First-principles data

monoclinic CaAg2PdF6 (calcium silver palladium fluoride) (space group C2/m, No. 12) by DFT (r2SCAN) -> electron density of states mass 20 m_e, effective density of conduction states at 300 K 2.2e+21 per cm³, distance to the next conduction band 0.67 eV, hole mass 7.3 m_e, hole density of states mass 14 m_e, effective density of valence states at 300 K 1.3e+21 per cm³
triclinic Mn3F8·12H2O (space group P-1, No. 2) by r²SCAN+U+rVV10 shifted to the HSE06 gap -> refractive index at long wavelengths 1.48, electronic permittivity 2.18, refractive index at 589 nm 1.50, birefringence at long wavelengths 0.089, birefringence at 589 nm 0.112, Abbe number 16